Formula; System; Theory; Remark; Thermochemical threshold energy at 0 K [eV]
dissociative (e,2e) reaction of gas-phase TaOF3 leading to neutral TaF3 and the O⁺ ion; -; r²SCAN-D4//ωB97X-D3(BJ); not checked against measurements; 21.93
dissociative electron attachment to gas-phase P(SH) giving P⁻ + SH; -; PBE0-D3(BJ)//ωB97X-D3(BJ); "not checked against measurements; a ground state's spin is unsure"; 2.10
gas-phase dissociative ionization e⁻ + Pt(MeCp)Me → Pt(MeCp)⁺ + CH3 + 2 e⁻; -; B2GP-PLYP-D3(BJ)//ωB97X-D3(BJ); "not checked against measurements; a ground state's spin is unsure"; 9.60
gas-phase dissociative electron attachment e⁻ + InMe(NCO) → InMe⁻ + NCO; -; ωB97M-V//ωB97X-D3(BJ); not checked against measurements; 2.47
gas-phase dissociative ionization e⁻ + IrH(chd) → IrH⁺ + chd + 2 e⁻; chd: 1,3-cyclohexadiene; B2GP-PLYP-D3(BJ)//ωB97X-D3(BJ); not checked against measurements; 12.18
gas-phase dissociative electron attachment e⁻ + Sn(tBu) → Sn + tBu⁻; -; ωB97M-V//ωB97X-D3(BJ); "not checked against measurements; an atom's spin-orbit lowering may be too small"; 1.89
gas-phase dissociative ionization e⁻ + ZrCp2Cl2 → ZrCpCl2 + Cp⁺ + 2 e⁻; -; r²SCAN-D4//ωB97X-D3(BJ); not checked against measurements; 11.73
gas-phase dissociative electron attachment e⁻ + CoCl2(NCMe) → CoCl(NCMe)⁻ (rearranged) + Cl; NCMe: acetonitrile; PBE0-D3(BJ)//ωB97X-D3(BJ); "not checked against measurements; a ground state's spin is unsure"; 2.66